Calculated properties

Task: estimate the harmonic transition-state theory on RPBE//rev-vdW-DF2 result for the reaction Ru(tmm)(CO)3* + O* → Ru(CH2C(CH)CH2)(CO)3* + OH* on Ru(10-15) precovered with 8.9 O per nm² (1.69 nm² cell, tmm: trimethylenemethane) (remark: the layer rearranges into a higher form than its reference, and a lower one may exist; an adsorbed state may be short-lived; the layer rearranges into a lower form than its reference; the layer has a lower arrangement that the search missed; the barrier may be far too high, as the path may not begin at the reactant's lowest pose; the search may have missed a lower arrangement of the layer; may be too fast, as any rise to the separated fragments isn't counted).
Answer: log10 of the forward rate coefficient in s⁻¹ per surface site at 200 °C, for unit coverages of the reactants -1.9, log10 of the forward rate coefficient in s⁻¹ per surface site at 300 °C, for unit coverages of the reactants 0.8 and log10 of the forward rate coefficient in s⁻¹ per surface site at 400 °C, for unit coverages of the reactants 2.7

Task: estimate the rev-vdW-DF2//r2SCAN+rVV10 result for the reaction O-H* + (O)2Ta(NMe2)3* → (O)3Ta(NMe2)2* + HNMe2 (later ligand exchange; following O-H* + Ta(NMe2)5 → O-Ta(NMe2)4* + HNMe2 and then O-H* + O-Ta(NMe2)4* → (O)2Ta(NMe2)3* + HNMe2; the grafted Ta is bonded to two O of the surface) on a-SiO2 (4.1 OH/nm²) (simulation cell of area 1.45 nm²) (remark: not checked against measurements; one patch of a glass that a learned potential made).
Answer: E(separated products) − E(initial state) 0.53 eV, E_adsorbed products − E_reactants, before desorption -0.20 eV and desorption energy of the gas-phase product 0.73 eV

Q: What does harmonic transition-state theory on RPBE//rev-vdW-DF2 give for the reaction Al(N(CH3)2)* → Al* + N(CH3)2* on Al/Cu-terminated θ-CuAl2(101)?
A: The log₁₀ of the forward rate constant k_f (s⁻¹) at 200 °C is 8.8, the log₁₀ of the forward rate constant k_f (s⁻¹) at 300 °C is 9.5, the log₁₀ of the forward rate constant k_f (s⁻¹) at 400 °C is 10.1 and the 300 °C reverse rate constant per site at unit coverages, log10(k/s⁻¹) is 9.4.

Task: estimate the HISS result for the Al_Zn–V_Zn complex in monoclinic indium gallium zinc oxide (InGaZnO4) (space group P2/m) (ordered-cation model, N↑ − N↓ equivalent to 1 μB at q = 0 and 0 μB at q = -1) (remark: one charge is never the lowest (negative U); such values missed their lab check).
Answer: reorganisation energy λ for q = 0, starting at the q = -1 equilibrium geometry 1.20 eV, mean number of phonons emitted (Huang–Rhys factor) on relaxing in charge state 0 from the charge -1 geometry 43, ħω_eff, charge state q = 0, along the 0/-1 configuration coordinate 24 meV, reorganisation energy λ for q = -1, starting at the q = 0 equilibrium geometry 1.63 eV, mean number of phonons emitted (Huang–Rhys factor) on relaxing in charge state -1 from the charge 0 geometry 45 and ħω_eff, charge state q = -1, along the 0/-1 configuration coordinate 33 meV

Q: What does transition-state theory on r2SCAN+rVV10 give for the reaction Si-O + H2 → Si-H + H-O of one molecule with one Si-O bond in amorphous Hf2Si2O5N2 (at one 1.59 Å bond picked as typical, with the attacked Si bonded to 2 O and 2 N, and the leaving O to 1 Si and 1 Hf at an angle of 171° to the bond) (remark: not checked against measurements; a learned potential made the glass; other bonds change too; the attacked bond doesn't fully break; no tunnelling or back reaction)?
A: The decadic logarithm of the kinetic prefactor in s⁻¹ with the zero-point vibrational term at 25 °C is 11.4, the decadic logarithm of the kinetic prefactor in s⁻¹ with the zero-point vibrational term at 400 °C is 11.3 and the decadic logarithm of the kinetic prefactor in s⁻¹ with the zero-point vibrational term at 900 °C is 11.2.

Task: estimate the r2SCAN + a Boltzmann size-effect model result for orthorhombic Au2Ca (space group Imma) ((111) single crystal, transport along [1-10], fully diffuse surface scattering (p = 0)) (remark: not checked against measurements; its bulk resistivity comes from a calculation that missed its lab check).
Answer: thin-film resistivity at 295 K and 5 nm thickness 38.1 μΩ cm, thin-film resistivity at 295 K and 10 nm thickness 26.9 μΩ cm and thin-film resistivity at 295 K and 20 nm thickness 20.8 μΩ cm

Task: estimate the r2SCAN+rVV10//rev-vdW-DF2 result for the sublimation 1/2 Fe2(C4H14NSi2)4(s) → FeC8H28N2Si4(g) (C4H14NSi2 has SMILES C[SiH](C)[N-][SiH](C)C) (crystalline molecular solid, P-1 symmetry, primitive-cell Z = 1) (remark: the same calculation in rev-vdW-DF2 missed its lab check on differences between like compounds; the crystal's bond lengths may be wrong, to judge by measurements).
Answer: latent heat of sublimation at 298 K 179.9 kJ mol⁻¹

Q: What does r²SCAN give for the point defect Fe_Mg in orthorhombic ZnMgO2 (space group Pmc21) (alloy with ordered site occupancies)?
A: The r_min(Fe–O), charge state q = 0 is 1.98 Å and the magnitude of the Fe displacement from its lattice site for defect charge 0 is 0.05 Å.

Task: estimate the RPBE//rev-vdW-DF2 result for Rh(100) slab carrying adsorbed Rh(cyclo[C(CH2)CHCHCHCH]) (remark: the same calculation in rev-vdW-DF2 missed its lab check; an adsorbate's ring lies on the surface, and has nearly left its metal).
Answer: E_form (ref. Rh(s), CH4(g), H2(g)) 6.87 eV

Q: What does HSE06 ΔSCF on r2SCAN geometries give for the Ga_Al–Zr_Al complex in w-aluminium nitride (charge +1, atom: N with 2 Al at 1.90 Å, 1 Ga at 1.97 Å and 1 Zr at 2.06 Å, 2.0 Å from the defect) (remark: such values missed their lab check)?
A: The ΔE_B(N 1s) relative to the perfect crystal is 0.70 eV.

Q: What does r2SCAN+rVV10 give for H-passivated 4H-SiC(0001), one H per surface Si, after H→I exchange of 9.2 atoms per nm² (cell area 0.98 nm²) (remark: a rebuilt layer, which a real surface needn't reach; on the hexagonally stacked one of this polytype's two terraces; this method missed its lab check on level shifts)?
A: The highest occupied state of the slab's upper half relative to the vacuum level is -5.69 eV and the E_CBM − E_vac for the slab's top half is -4.73 eV.

Q: What does HSE06-D3(BJ)//r2SCAN+rVV10 give for the reaction GeH3SiH3(g) → GeH2SiH3* + H* (dissociative adsorption) at neighbouring atoms of two dimers in one row (bare Si and bare Si) on adsorbate-free Si(001)-(2 × 1) (simulation cell of area 2.36 nm²) (remark: not checked against measurements)?
A: The reactant adsorption energy (negative if bound) is -0.91 eV, the reaction energy ΔE (separated reactants → product) is -2.43 eV and the ΔE from isolated reactants to the product in its lowest-energy configuration found is -2.68 eV.